Simulation summary

With r2SCAN+rVV10, we obtain for monoclinic (P21/c) HfO2 with Al on 3.12% of the cation sites, Sc on 3.12% of the cation sites and compensating vacancies on 1.56% of the O sites (stress-free, one quasi-random Hf30AlScO63 cell) a mean Z* of Al of 3.31 e, a mean Z* of Hf of 5.10 e, a mean Z* of Sc of 3.92 e and a mean Z* of O of -2.54 e.